Computed values

GGA-PBEsol gives the (10-10) surface of AuCuSn2 (P-3m1) (film thickness 7.3 Å) (remark: doubtful) an average DOS within approximately ±0.2 eV of the Fermi level of 0.540 states/eV per atom.
PET-OMat-S (machine-learned potential) predicts that a neutral phosphorus antisite on the gallium site in InGa2P3 (I-4m2) (pure-element reservoirs, 30-atom supercell) has an E_f of 2.52 eV.